DFT results

At the transition-state theory on HSE06-D3(BJ)//r2SCAN+rVV10 level, the etch step (*Si)2SiF2 + HF(g) → (*Si)SiF3 + *SiH (HF breaking the Si-Si back bond; once the site has reacted with 1 HF) on Si(111) with one H on each top Si atom (1.15 nm² cell) (remark: r2SCAN+rVV10 missed its lab check on barriers) shows a log10 of the rate of crossing the barrier in s⁻¹ (from the gas at 1 Torr, per free site, 25 °C) of -15.9, a log10 of the rate of crossing the barrier in s⁻¹ (from the gas at 1 Torr, per free site, 250 °C) of -8.0, a log10 of the rate of crossing the barrier in s⁻¹ (from the gas at 1 Torr, per free site, 600 °C) of -3.7, a log10 of the rate constant of crossing the barrier in s⁻¹ (from the adsorbed state, 25 °C) of -10.3 and a log10 of the rate constant of crossing the barrier in s⁻¹ (from the adsorbed state, 250 °C) of -1.0. According to transition-state theory on r2SCAN+rVV10, the etch step (*O)2SiF2 + Cl2(g) → (*O)SiClF2 + *OCl (Cl2 breaking the Si-O back bond; once the site has reacted with 1 HF) on amorphous SiO2 with 1.4 × 10¹⁴ free OH groups/cm² (at the Si that starts bonded to F at 1.58, F at 1.58, O at 1.59 and O at 1.60 Å, whose 1.59 Å bond breaks, 1.45 nm² cell) (remark: this method missed its lab check on barriers; a lower path may exist; one patch of a glass that a learned potential made; one site of one small amorphous model; the surface is metastable, as it has a lower form) has a log10 of the rate of crossing the barrier in s⁻¹ (from the gas at 1 Torr, per free site, 25 °C) of -42.5, a log10 of the rate of crossing the barrier in s⁻¹ (from the gas at 1 Torr, per free site, 250 °C) of -23.4, a log10 of the rate of crossing the barrier in s⁻¹ (from the gas at 1 Torr, per free site, 600 °C) of -13.1, a log10 of the rate constant of crossing the barrier in s⁻¹ (from the adsorbed state, 25 °C) of -38.5, a log10 of the rate constant of crossing the barrier in s⁻¹ (from the adsorbed state, 250 °C) of -17.0 and a log10 of the rate constant of crossing the barrier in s⁻¹ (from the adsorbed state, 600 °C) of -5.6. At the transition-state theory on HSE06-D3(BJ)//r2SCAN+rVV10 with a CCSD(T) cluster correction level, the etch step (*N)2(*NH)Si(SH) + H2O(g) → (*N)2(*NH)Si(OH) + H2S(g) (H2O replacing SH) on β-Si3N4(0001) (NH2: 6.0 nm⁻², NH: 6.0 nm⁻²) (1.50 nm² cell) (remark: r2SCAN+rVV10 missed its lab check on barriers; a higher saddle may lie on the way) shows a log10 of the rate of crossing the barrier in s⁻¹ (from the gas at 1 Torr, per free site, 25 °C) of -25.4, a log10 of the rate of crossing the barrier in s⁻¹ (from the gas at 1 Torr, per free site, 250 °C) of -13.7, a log10 of the rate of crossing the barrier in s⁻¹ (from the gas at 1 Torr, per free site, 600 °C) of -7.4, a log10 of the rate constant of crossing the barrier in s⁻¹ (from the adsorbed state, 25 °C) of -20.9, a log10 of the rate constant of crossing the barrier in s⁻¹ (from the adsorbed state, 250 °C) of -7.0 and a log10 of the rate constant of crossing the barrier in s⁻¹ (from the adsorbed state, 600 °C) of 0.3. At the transition-state theory on r2SCAN+rVV10 level, the reaction Si-H* + MoO2Cl2 → Si-MoO2Cl* + HCl (ligand exchange on a hydrogen-ended surface) on Si0.5Ge0.5(100)-(2×1) slab whose dimer atoms each carry one H (1.22 nm² cell) (remark: not checked against measurements; one random arrangement of the alloy) shows a log10 of the rate of crossing the barrier in s⁻¹ (from the gas at 1 Torr, per free site, 100 °C) of -9.8, a log10 of the rate of crossing the barrier in s⁻¹ (from the gas at 1 Torr, per free site, 200 °C) of -7.5, a log10 of the rate of crossing the barrier in s⁻¹ (from the gas at 1 Torr, per free site, 300 °C) of -5.9, a log10 of the rate of crossing the barrier in s⁻¹ (from the gas at 1 Torr, per free site, 400 °C) of -4.8, a log10 of the rate constant of crossing the barrier in s⁻¹ (from the adsorbed state, 100 °C) of -3.4 and a log10 of the rate constant of crossing the barrier in s⁻¹ (from the adsorbed state, 200 °C) of 0.0. At the transition-state theory on HSE06-D3(BJ)//r2SCAN+rVV10 level, the reaction SnH4(g) → SnH3* + H* (dissociative adsorption) at two bonded surface atoms (bare Ge and bare Ge) on H-terminated Ge(110) except at the reaction site (1.36 nm² cell) (remark: r2SCAN+rVV10 missed its lab check on barriers) shows a log10 of the rate of crossing the barrier in s⁻¹ (from the gas at 1 Torr, per free site, 300 °C) of 3.8, a log10 of the rate of crossing the barrier in s⁻¹ (from the gas at 1 Torr, per free site, 400 °C) of 3.6, a log10 of the rate of crossing the barrier in s⁻¹ (from the gas at 1 Torr, per free site, 500 °C) of 3.5, a log10 of the rate constant of crossing the barrier in s⁻¹ (from the adsorbed state, 300 °C) of 9.0, a log10 of the rate constant of crossing the barrier in s⁻¹ (from the adsorbed state, 400 °C) of 9.4 and a log10 of the rate constant of crossing the barrier in s⁻¹ (from the adsorbed state, 500 °C) of 9.8.